Simulation summary

| crystal | symmetry | system | method | remark | result |
|---|---|---|---|---|---|
| ZnMg2K3As3O12 | C2, no. 5 | - | HSE06 | - | mean distance from Mg to its 4 nearest neighbours 1.947 Å; mean distance from Zn to its 4 nearest neighbours 1.963 Å |
| MoV2Si2 | P4/mbm, no. 127 | - | LAK | doubtful: it includes the strain energy of another functional's geometry | energy of formation -0.43 eV/atom |
| Sn3AuBa2 | Fmmm, no. 69 | Pt at the Au position (Pt_{Au}), 1/4 substitution | optB88-vdW | - | substitution energy -0.20 eV |
| Cd3K3OCl8 | P1, no. 1 | well-separated dopants | HSE06 | - | theoretical gap between filled and empty levels 2.942 eV; net spin moment of the cell 2 μB; largest spin moment on one atom 0.863 μB |